r2SCAN gives BaScF6 [R-3m] a Re(ε) at 633 nm of 1.4 and an optical dielectric constant (imaginary part, 633 nm) of 0.10. r2SCAN predicts that CaY2Mg6 [No. 191] has a Re(ε) at 633 nm of -7.4 and an optical dielectric constant (imaginary part, 633 nm) of 12. r2SCAN predicts that Ti5Si2As2 [No. 64] has a Re(ε) at 633 nm of 2.0 and an optical dielectric constant (imaginary part, 633 nm) of 15. r2SCAN predicts that Sc8OsAg2 [No. 12] has a Re(ε) at 633 nm of 4.5 and an optical dielectric constant (imaginary part, 633 nm) of 16. r2SCAN gives Y4RhIn3 [No. 123] a Re(ε) at 633 nm of 1.5 and an optical dielectric constant (imaginary part, 633 nm) of 16. r2SCAN gives Y5Ir2Au [No. 140] a Re(ε) at 633 nm of -3.1 and an optical dielectric constant (imaginary part, 633 nm) of 19. r2SCAN gives La4Pd3Si [No. 25] a Re(ε) at 633 nm of -2.2 and an optical dielectric constant (imaginary part, 633 nm) of 16. r2SCAN gives Cu3FeS8 [No. 148] a Re(ε) at 633 nm of 3.9 and an optical dielectric constant (imaginary part, 633 nm) of 7.1.